{"compound": "HfO2", "space_group": "Pca21", "system": "F on O's site next to Sc on Hf's site, in its lowest form at each charge", "method": "DFT-r2SCAN", "remark": "not checked against measurements", "lowest principal elastic dipole moment at charge -2 and EF = Ev (positive sign: defect expands the lattice) [eV]": -0.2, "elastic dipole tensor, middle principal component, q = -2, EF at VBM, positive if the defect expands the lattice [eV]": 4.9, "largest principal elastic dipole component, q = -2, Fermi level referenced to and set at the VBM (positive sign for lattice dilation) [eV]": 17.4}
{"compound": "wurtzite ZnO", "system": "nitrogen–silicon complex (N_O–Si_Zn), most stable geometry for each charge state", "method": "DD-r2SCAN", "remark": "not checked against measurements", "lowest principal elastic dipole moment at charge +1 and EF = Ev (positive sign: defect expands the lattice) [eV]": -3.4, "elastic dipole tensor, middle principal component, q = +1, EF at VBM, positive if the defect expands the lattice [eV]": -3.1, "largest principal elastic dipole component, q = +1, Fermi level referenced to and set at the VBM (positive sign for lattice dilation) [eV]": -3.1}